DFT results

Compound  Symmetry  Case  Method  Remark  Result
extra Ca atom in OSG (SiCOH) in which one quarter of the bridges are CH2  -  charge state q = 0, lowest-energy site per supercell, averaged over supercells  DD-PBE0 on r2SCAN geometries  not checked against measurements; the glass is a bond-switching model  solution energy relative to an isolated Ca atom -1.44 eV
interstitial Cu atom in amorphous hydrogenated silicon carbonitride, a-SiCN:H, containing 39 at.% H  -  charge state q = 0, lowest-energy site per supercell, averaged over supercells  r2SCAN  not checked against measurements; the glass is a bond-switching model  E_sol (ref. bulk Cu) 1.97 eV; solution energy relative to an isolated Cu atom -1.93 eV
hydrogenated amorphous silicon carbonitride (a-SiCN:H, 39 at.% H, Si36N22C28H54 cell)  -  one HCl molecule, energetically preferred site in one glass model, centered 2.7 Å from the nearest atom of the unperturbed network, closest approach H–N at 1.66 Å  PBE0-D3(BJ) on r2SCAN+rVV10 geometries  not checked against measurements; the glass is a bond-switching model; for the intact gas, which may also react with the glass  E_sol (vs. free gas, < 0 if bound) -0.62 eV
amorphous Al2O3  -  one Kr atom, at one cell's lowest site, centred 2.48 Å from the nearest atom of the undisturbed glass, closest contact Kr to O 2.71 Å  r2SCAN on r2SCAN+rVV10 geometries  not checked against measurements; a learned potential made the glass  E_sol (vs. free gas, < 0 if bound) 1.58 eV
organosilica glass (SiCOH) with Si:CH3 = 3:2 (model composition Si27C18O45H54)  -  one Xe atom, energetically preferred site in one glass model, centered 3.21 Å from the nearest atom of the unperturbed network, closest approach Xe–H at 3.30 Å  PBE0-D3(BJ) on r2SCAN+rVV10 geometries  not checked against measurements; the glass is a bond-switching model  E_sol (vs. free gas, < 0 if bound) -0.33 eV
CuAl2  I4/mcm, #140  F bound to the Al vacancy, F with 2 neighboring Al, incl. vacancy formation, μ_F from HF with H2 released, μ_Al from pure Al  RPBE on rescaled r2SCAN geometries  not checked against measurements  solution energy without ZPE correction 0.71 eV; heat of solution with the ZPE correction calculated in r2SCAN 0.65 eV
added Ge atom in a-SiN:H (H content 20 at.%)  -  charge state +2, EF at midgap, averaged over the lowest-energy site of each cell  r2SCAN+rVV10 on r2SCAN geometries  not checked against measurements; the glass is a bond-switching model; the guest binds to a flaw of the glass in some cells  E_sol (ref. bulk Ge) 3.01 eV; solution energy relative to an isolated Ge atom -1.05 eV
Ti2AlC  P63/mmc, #194  interstitial Cu (Cu_i)  RPBE on r2SCAN geometries  not checked against measurements  dissolution energy of Cu, referenced to bulk Cu 0.35 eV
vitreous Si4O5N2  -  one NH3 molecule, energetically preferred site in one glass model, centered 2.17 Å from the nearest atom of the unperturbed network, closest approach N–Si at 1.98 Å  rev-vdW-DF2 on r2SCAN+rVV10 geometries  not checked against measurements; a learned potential made the glass  E_sol (vs. free gas, < 0 if bound) -1.06 eV
extra Na atom in OSG (SiCOH) in which one quarter of the bridges are CH2  -  charge state +1, EF at midgap, averaged over the lowest-energy site of each cell  HSE06 on r2SCAN geometries  not checked against measurements; the glass is a bond-switching model  solution energy relative to an isolated Na atom -2.26 eV
vitreous SiO2  -  one Ar atom, energetically preferred site in one glass model, centered 3.28 Å from the nearest atom of the unperturbed network, closest approach Ar–O at 3.30 Å  PBE0-D3(BJ) on r2SCAN+rVV10 geometries  not checked against measurements; a learned potential made the glass  E_sol (vs. free gas, < 0 if bound) -0.26 eV
added Mo atom in a-AlN  -  charge state +1, EF at midgap, averaged over the lowest-energy site of each cell  r2SCAN+rVV10 on r2SCAN geometries  not checked against measurements; a learned potential made the glass  E_sol (ref. bulk Mo) 3.20 eV; solution energy relative to an isolated Mo atom -2.78 eV
an extra Ag atom in amorphous Ta2N  -  relaxed from the largest voids, mean over sites  PBEsol on r2SCAN geometries  not checked against measurements; a learned potential made the glass  E_sol (ref. bulk Ag) 0.91 eV
P-doped silica glass (PSG, atomic P/Si = 1/8, Si32P4O74 supercell)  -  one H2 molecule, energetically preferred site in one glass model, centered 3.06 Å from the nearest atom of the unperturbed network, closest approach H–O at 2.70 Å  r2SCAN on r2SCAN+rVV10 geometries  not checked against measurements; the glass is a bond-switching model  E_sol (vs. free gas, < 0 if bound) -0.04 eV
MoSi2  I4/mmm, #139  Mo-site Pt (Pt_Mo)  optB86b-vdW on r2SCAN geometries  not checked against measurements; may not be converged with the cell's size  defect formation energy of dissolved Pt, chemical potentials fixed by bulk Pt and bulk Mo 1.95 eV
added Tl atom in a-SiN:H (H content 20 at.%)  -  charge state +2, EF at midgap, averaged over the lowest-energy site of each cell  r2SCAN  not checked against measurements; the glass is a bond-switching model; charge or spin leaves the guest in some cells; the guest binds to a flaw of the glass in some cells  E_sol (ref. bulk Tl) 3.38 eV; solution energy relative to an isolated Tl atom 1.30 eV
IrAl  Pm-3m, #221  interstitial O (O_i), O incorporated from H2O with loss of H2, at its preferred site coordinated to 2 Al and 2 Ir  r2SCAN+rVV10 on rescaled r2SCAN geometries  not checked against measurements; the real crystal is probably full of vacancies, unlike this ideal one  solution energy without ZPE correction 3.48 eV; heat of solution with the ZPE correction calculated in r2SCAN 3.28 eV
added Rh atom in a-TiB2  -  starting positions at the largest voids, after relaxation, mean over sites  PBEsol on r2SCAN geometries  not checked against measurements; a learned potential made the glass; the glass settled further at some sites  E_sol (ref. bulk Rh) -1.24 eV
H-containing amorphous SiBCN (8 at.% H, simulated as Si28B24N54C8H10)  -  one N2 molecule, energetically preferred site in one glass model, centered 3.09 Å from the nearest atom of the unperturbed network, closest approach N–H at 2.66 Å  r2SCAN on r2SCAN+rVV10 geometries  not checked against measurements; the glass is a bond-switching model; bonds of the glass change; for the intact gas, which may also react with the glass; counted from a lower form of the glass  E_sol (vs. free gas, < 0 if bound) -0.02 eV
TiSi2  Fddd, #70  Si-site Sn (Sn_Si), chemical-potential range limited by precipitation of the pure elements or by vacancies forming spontaneously, without other compounds as competing phases  PBEsol on r2SCAN geometries  not checked against measurements  dissolution energy of Sn from bulk Sn (Ti-rich) 0.42 eV; dissolution energy of Sn from bulk Sn (Si-rich) 1.43 eV
added Hf atom in a-Ta4N5  -  starting positions at the largest voids, after relaxation, mean over sites  r2SCAN  not checked against measurements; a learned potential made the glass; the glass settled further at some sites  E_sol (ref. bulk Hf) -1.31 eV
HfN  Fm-3m, #225  interstitial H (H_i), ground-state configuration, H adjacent to 4 Hf and 4 N, H2 gas as the H reservoir  r2SCAN  not checked against measurements  solution energy without ZPE correction 1.41 eV; zero-point-corrected energy of solution ΔE_sol 1.55 eV
TaC  Fm-3m, #225  Ta-site Cu (Cu_Ta), chemical-potential range limited by precipitation of the pure elements or by vacancies forming spontaneously, without other compounds as competing phases  r2SCAN  not checked against measurements  dissolution energy of Cu from bulk Cu (Ta-rich) 3.07 eV; dissolution energy of Cu from bulk Cu (C-rich) 2.44 eV
vitreous GeS2  -  one He atom, energetically preferred site in one glass model, centered 3.29 Å from the nearest atom of the unperturbed network, closest approach He–S at 3.29 Å  r2SCAN+rVV10  not checked against measurements; a learned potential made the glass  E_sol (vs. free gas, < 0 if bound) -0.02 eV; zero-point vibrational energy (ZPVE) correction to the solution energy 0.02 eV
added Co atom in a-InGaZnO4  -  charge state +3, EF at midgap, averaged over the lowest-energy site of each cell  HSE06 on r2SCAN geometries  not checked against measurements; a learned potential made the glass  solution energy relative to an isolated Co atom -6.00 eV
interstitial Zn in a-SiOₓ with stoichiometry parameter x = 1.75  -  charge state +1, EF at midgap, averaged over the lowest-energy site of each cell  r2SCAN+rVV10 on r2SCAN geometries  not checked against measurements; the glass is a bond-switching model  E_sol (ref. bulk Zn) 2.79 eV; solution energy relative to an isolated Zn atom 1.10 eV
AuAl2  Fm-3m, #225  N bound to the Au vacancy, N coordinated by 4 Al, vacancy formation energy included, N referenced to N2 gas and removed Au to elemental Au  r2SCAN  not checked against measurements  solution energy without ZPE correction 1.98 eV; zero-point-corrected energy of solution ΔE_sol 1.98 eV
Ta2N  P-31m, #162  F bound to the N vacancy, most favorable of the nonequivalent N sites, F surrounded by 4 Ta and 2 N, counting the cost of creating the vacancy, F supplied by HF with H2 evolution, N chemical potential from its elemental phase  r2SCAN  not checked against measurements  solution energy without ZPE correction 4.83 eV; zero-point-corrected energy of solution ΔE_sol 4.80 eV
added Ru atom in a-Al3O3N  -  charge state +4, EF at midgap, averaged over the lowest-energy site of each cell  PBEsol on r2SCAN geometries  not checked against measurements; a learned potential made the glass  E_sol (ref. bulk Ru) 6.43 eV; solution energy relative to an isolated Ru atom -1.33 eV
Ti2CN  I41/amd  interstitial Si, an ordered alloy  optB86b-vdW on r2SCAN geometries  not checked against measurements  dissolution energy of Si, referenced to bulk Si 6.85 eV
an extra Ru atom in amorphous Si4O5N2  -  charge 0, mean over cells' lowest sites  PBEsol on r2SCAN geometries  not checked against measurements; a learned potential made the glass  E_sol (ref. bulk Ru) 3.58 eV; solution energy relative to an isolated Ru atom -4.19 eV
added K atom in a-Al2O3  -  charge state +1, EF at midgap, averaged over the lowest-energy site of each cell  r2SCAN+rVV10 on r2SCAN geometries  not checked against measurements; a learned potential made the glass; the glass settled further in some cells  E_sol (ref. bulk K) -1.48 eV; solution energy relative to an isolated K atom -2.39 eV